First-principles data

With LDA, we obtain for Hf₂O₈SiSn (I-4m2, #119) (biaxial ε∥ = -1.5%, (001) plane) (remark: doubtful) a hole mass (harmonic mean over directions) of 1.374 m_e. Calculations on AgCZr₂ (P6₃/mmc, #194) with r2SCAN yield a density of 7.213 g/cm³, a mean distance to the nearest neighbour of 2.490 Å, a lattice constant a of 3.296 Å, a lattice constant c of 14.80 Å and a mean distance from the Ag site to its 12 nearest neighbours of 3.186 Å.